{"compound": "Cr3NiSb4", "space_group": "P-3m1", "method": "PBEsol", "cell volume per atom [Å^3/atom]": 19}